r2SCAN on HSE06 geometries gives Cd replacing Al (Cd_{Al}) in wurtzite aluminum nitride (charge +1, spin 1, about C1 symmetry, nucleus: Al with 4 N at 1.87 to 1.91 Å, 1.91 Å from the atom with the most spin) (remark: the isotropic part lacks core polarization) a ²⁷Al isotropic hyperfine coupling constant of -10.0 MHz and a ²⁷Al anisotropic hyperfine constant b (A∥ = a + 2b) of 0.35 MHz.
HSE06 gives the Zn-Cl pair (Zn_{Al}–Cl_{O}) in sapphire (alumina) (charge +1, spin 1/2, about C1 symmetry, nucleus: Al with 6 O at 1.85 to 1.96 Å, 1.96 Å from the atom with the most spin) (remark: the isotropic part lacks core polarization) a ²⁷Al isotropic hyperfine coupling constant of -14.8 MHz and a ²⁷Al anisotropic hyperfine constant b (A∥ = a + 2b) of 0.93 MHz.